GLLB-SC run on MgSr2BaGe2O8 in P-3m1, -1.5% biaxial strain in the (0001) plane finished: average electron effective mass = 0.46 m0
AM05 run on GeO2 in P6422 finished: average electron effective mass = 0.39 m0